Calculated properties

With PET-OMAD-S (machine-learned potential), we obtain for rock-salt ZrN (space group Fm-3m) (-3% uniaxial strain along [111]) a total energy per atom referenced to zero strain of 8.695 meV/atom and an axial stress under uniaxial loading (tensile positive) of -7.653 GPa.

Calculations on Ta₂O₅ (space group Cmmm, #65) (+1.2% equibiaxial strain in (100)) with SevenNet-0 (machine-learned potential) yield a total energy per atom referenced to zero strain of 5.791 meV/atom and an average of the two in-plane principal stresses (tension taken as positive) of 5.348 GPa.

Calculations on Sr₂ScO₃Cl (space group P4/nmm, #129) (ε_[110] = +1.5%, uniaxial) with PBEsol yield a total energy per atom referenced to zero strain of 1.815 meV/atom and an axial stress under uniaxial loading (tensile positive) of 2.354 GPa.

With r2SCAN, we obtain for In₃Al₂GaSb₆ (space group P31m, #157) (+1.5% equibiaxial strain in (0001)) a total energy per atom referenced to zero strain of 4.745 meV/atom and an average of the two in-plane principal stresses (tension taken as positive) of 1.539 GPa.

With r2SCAN, we obtain for BaHfP₂O₈ (space group C2/m, #12) (ε_[001] = +1.5%, uniaxial) a total energy per atom referenced to zero strain of 0.970 meV/atom and an axial stress under uniaxial loading (tensile positive) of 1.396 GPa.

With PBEsol, we obtain for ScAlCO (space group P63mc) (+0.8% uniaxial strain along [1-100]) a total energy per atom referenced to zero strain of 0.658 meV/atom and an axial stress under uniaxial loading (tensile positive) of 2.439 GPa.

Calculations on YBi₃O₄Se₂ (space group Amm2, #38) (-0.5% equibiaxial strain in (001)) with PET-MAD-S 1.6 (machine-learned potential) yield a total energy per atom referenced to zero strain of 0.614 meV/atom and an average of the two in-plane principal stresses (tension taken as positive) of -1.079 GPa.

Calculations on CsCl-type LiPd (space group Pm-3m) (+2% biaxial strain in the (111) plane) with PET-MAD-S 1.6 (machine-learned potential) yield a total energy per atom referenced to zero strain of 4.585 meV/atom and an average of the two in-plane principal stresses (tension taken as positive) of 2.800 GPa.

With Stillinger-Weber (force field), we obtain for ordered Cd₀.₂₅Zn₀.₇₅S₀.₇₅Te₀.₂₅ (space group P3m1, #156) (ε_[11̄00] = +0.75%, uniaxial) a total energy per atom referenced to zero strain of 0.476 meV/atom and an axial stress under uniaxial loading (tensile positive) of 0.871 GPa.

With SevenNet-0+D3(BJ) (machine-learned potential), we obtain for InGaS₂Se (space group Cmc2₁, #36) (ε_[010] = -1.5%, uniaxial) a total energy per atom referenced to zero strain of 0.495 meV/atom and an axial stress under uniaxial loading (tensile positive) of -0.449 GPa.

With HSE06, we obtain for InSn (space group P4/mmm, #123) (ε_[100] = -2%, uniaxial) (remark: doubtful: the k-mesh, or the interpolation on it, may be too coarse) a total energy per atom referenced to zero strain of 3.848 meV/atom and an axial stress under uniaxial loading (tensile positive) of -2.446 GPa.

Calculations on ordered Mg₀.₂Cd₀.₈Te (space group I4̄m2, #119) (-2% equibiaxial strain in (001)) with AM05 yield a total energy per atom referenced to zero strain of 3.514 meV/atom and an average of the two in-plane principal stresses (tension taken as positive) of -0.820 GPa.

Calculations on MoPt2-type WPt₂ (+1% equibiaxial strain in (001)) with PET-OMAD-S (machine-learned potential) yield a total energy per atom referenced to zero strain of 5.330 meV/atom and an average of the two in-plane principal stresses (tension taken as positive) of 5.589 GPa.

Calculations on PtNiCuAl3 (space group P3m1) (+2.4% uniaxial strain along [1-100]) with r2SCAN (remark: doubtful) yield a total energy per atom referenced to zero strain of 2.428 meV/atom.

With r2SCAN, we obtain for α-cristobalite SiO₂ (space group P4₁2₁2, #92) (+2% equibiaxial strain in (100)) a total energy per atom referenced to zero strain of 0.669 meV/atom and an average of the two in-plane principal stresses (tension taken as positive) of 0.784 GPa.

With PET-OMat-S+D3(BJ) (machine-learned potential), we obtain for ZrS₃ (space group P2₁/m, #11) (ε_[010] = -3%, uniaxial) a total energy per atom referenced to zero strain of 7.896 meV/atom and an axial stress under uniaxial loading (tensile positive) of -4.254 GPa.

Calculations on Hg₃SSe₂ (space group P3m1, #156) (ε_[112̄0] = -0.8%, uniaxial) with r2SCAN yield a total energy per atom referenced to zero strain of 0.178 meV/atom and an axial stress under uniaxial loading (tensile positive) of -0.273 GPa.

Calculations on ordered GaAs₀.₅Sb₀.₅ (space group P4̄m2, #115) (+0.75% equibiaxial strain in (001)) with PET-OMAD-S+D3(BJ) (machine-learned potential) yield a total energy per atom referenced to zero strain of 0.684 meV/atom and an average of the two in-plane principal stresses (tension taken as positive) of 0.591 GPa.

With PET-OMat-S (machine-learned potential), we obtain for GaAl₄N₂P₃ (space group I4̄m2, #119) (+1.6% equibiaxial strain in (001)) a total energy per atom referenced to zero strain of 3.654 meV/atom and an average of the two in-plane principal stresses (tension taken as positive) of 2.342 GPa.

With PBEsol+D3, we obtain for wurtzite AlN (under +3% shear between [11̄00] and [112̄0]) a total energy per atom referenced to zero strain of 3.546 meV/atom and a stress in shear of 3.640 GPa.

Calculations on ordered Ge₀.₅Si₀.₅C (space group R3m, #160) (under +2.4% shear between [11̄00] and [0001]) with PBEsol yield a total energy per atom referenced to zero strain of 2.227 meV/atom and a stress in shear of 2.529 GPa.

Calculations on L12 Fe₃Ge (ε_[111] = -3%, uniaxial) with SevenNet-0 (machine-learned potential) yield a total energy per atom referenced to zero strain of 6.794 meV/atom and an axial stress under uniaxial loading (tensile positive) of -6.157 GPa.

With PBEsol, we obtain for β-ZrMo₂O₈ (uniaxially strained by -2.25% along [001], zero transverse strain) a total energy per atom referenced to zero strain of 4.060 meV/atom and an axial stress under uniaxial loading (tensile positive) of -4.566 GPa.

With PET-MAD-S 1.6+D3(BJ) (machine-learned potential), we obtain for ordered Mg₀.₅Cd₀.₅S₀.₂₅Se₀.₇₅ (space group P3m1, #156) (+1% equibiaxial strain in (112̄0)) a total energy per atom referenced to zero strain of 1.325 meV/atom and an average of the two in-plane principal stresses (tension taken as positive) of 0.776 GPa.

Calculations on BaSrAg4Ge2Si2 (space group Amm2) (+3% biaxial strain in the (001) plane) with PBEsol (remark: doubtful) yield a total energy per atom referenced to zero strain of 12.31 meV/atom.

Calculations on zinc-blende GaSb (+1% equibiaxial strain in (001)) with r2SCAN yield a total energy per atom referenced to zero strain of 1.623 meV/atom and an average of the two in-plane principal stresses (tension taken as positive) of 0.890 GPa.

Calculations on PtS (space group P4₂/mmc, #131) (-0.8% equibiaxial strain in (110)) with r2SCAN yield a total energy per atom referenced to zero strain of 1.136 meV/atom and an average of the two in-plane principal stresses (tension taken as positive) of -1.214 GPa.

Calculations on WSSe (space group R3m, #160) (+1.5% equibiaxial strain in (0001)) with rev-vdW-DF2 yield a total energy per atom referenced to zero strain of 6.649 meV/atom and an average of the two in-plane principal stresses (tension taken as positive) of 3.614 GPa.

With MACE-MPA-0 (machine-learned potential), we obtain for AlB2-type NbB2 (space group P6/mmm) (+3.6% shear strain between [11-20] and [0001]) a total energy per atom referenced to zero strain of 9.676 meV/atom and a stress in shear of 9.014 GPa.

Calculations on Ba3Sb2O8 (space group R-3m) (+2.4% biaxial strain in the (0001) plane) with r2SCAN yield a total energy per atom referenced to zero strain of 6.244 meV/atom and an average of the two in-plane principal stresses (tension taken as positive) of 2.281 GPa.

Calculations on BaNiO₃ (space group P6₃mc, #186) (+1% equibiaxial strain in (0001)) with PBEsol yield a total energy per atom referenced to zero strain of 1.692 meV/atom and an average of the two in-plane principal stresses (tension taken as positive) of 2.049 GPa.

With PBEsol, we obtain for CuIn2AsSe2 (space group I-4m2) (-1.5% biaxial strain in the (001) plane) a total energy per atom referenced to zero strain of 2.526 meV/atom and an average of the two in-plane principal stresses (tension taken as positive) of -1.043 GPa.